DFT results

DFT-r2SCAN gives the (001) surface of PrCo2B2C (I4/mmm) (ending in B over 2 Co and, on the other side, ending in PrC over B) an average surface energy of 1.86 J/m² and a mean tensile surface stress τ (in-plane average) of 1.3 N/m.